r2SCAN+rVV10 predicts that a full inhibitor layer of (dimethylamino)dimethyl(3,3,3-trifluoropropyl)silane (bound by SiMe2(C2H4CF3)(NMe2) → SiC7H15NF3* + ½ H2) on bare (100) face of TiN (1.78 nm² cell, 1.7 molecules per nm²) (remark: this layer may not form) has a diameter of the largest gap after removing the most weakly bound molecule of 5.2 Å, a fraction of the surface shadowed by the molecules' van der Waals spheres of 0.88, a widest opening diameter of 2.9 Å and a mean height of the topmost atoms of the molecules above the surface of 5.8 Å.
r2SCAN+rVV10 gives a full inhibitor layer of benzenethiol (bound by PhSH → C6H5S* + ½ H2) on clean Mo(110) (1.54 nm² cell, 2.0 molecules per nm²) a diameter of the largest gap after removing the most weakly bound molecule of 7.7 Å, a fraction of the surface shadowed by the molecules' van der Waals spheres of 0.80, a widest opening diameter of 1.9 Å and a mean height of the topmost atoms of the molecules above the surface of 2.8 Å.
r2SCAN+rVV10 predicts that a full inhibitor layer of butanethiol (bound by BuSH → C4H9S* + ½ H2) on clean Ta(110) (1.23 nm² cell, 5.7 molecules per nm²) has a diameter of the largest gap after removing the most weakly bound molecule of 1.8 Å, a fraction of the surface shadowed by the molecules' van der Waals spheres of 1, a widest opening diameter of 0.2 Å and a mean height of the topmost atoms of the molecules above the surface of 7.7 Å.
r2SCAN+rVV10 predicts that a full inhibitor layer of (dimethylamino)dimethyl(3,3,3-trifluoropropyl)silane (bound by SiMe2(C2H4CF3)(NMe2) + H* → SiC5H10F3* + C2H7N) on a-HfO2 with a surface OH coverage of 6.7 per nm² (1.19 nm² cell, 1.7 molecules per nm²) (remark: one patch of a glass that a learned potential made) has a diameter of the largest gap after removing the most weakly bound molecule of 7.3 Å, a fraction of the surface shadowed by the molecules' van der Waals spheres of 0.74, a widest opening diameter of 3.4 Å and a mean height of the topmost atoms of the molecules above the surface of 3.6 Å.